Q: What does PBEsol ΔSCF on r2SCAN+rVV10 geometries give for a surface W atom (bonded to 10 W, and to 3 C of the adsorbate; level with the adsorbate-free surface's top heavy atom) beside reacted thiophene (split into C4H4 (on W) and S (on W)) on adsorbate-free W(110) (coverage 0.88 per nm²) (remark: its lab check passed, but had no case like this; other products may be lower)?
A: The core-level W 4f7/2 binding energy (from the Fermi level, calibrated to one measured line) is 31.21 eV and the core-level W 4f7/2 binding-energy shift (relative to the substrate's own line) is -0.18 eV.